[r2SCAN meta-GGA] Ca2CoFe2N3 (Cmm2, orthorhombic): total magnetic moment per atom = 0.00 μ_B/atom
[r2SCAN meta-GGA] V8Mn12C5 (Pmmm, orthorhombic): E_f = -0.25 eV per atom
[r2SCAN meta-GGA] SmBiO4 (P2_1/c, monoclinic): modulus of rigidity (G) = 76 GPa, modulus of elasticity = 196 GPa
[r2SCAN+rVV10] InBS3 (P-1, triclinic): cell volume per atom = 20.4 Å^3/atom